DFT results

At the DFT (r2SCAN) level, FeCo₁₄Ga (space group No. 65) shows an average Bader charge of Fe of 0.28 e, an average Bader charge of Co of -0.03 e and an average Bader charge of Ga of 0.20 e. According to DFT (r2SCAN), Ag4BiSb (space group F-43m) has a CIELAB lightness L* of 85, an a* value of -2, a colour coordinate b* of 7 and a chroma in the CIE L*a*b* colour space of 7.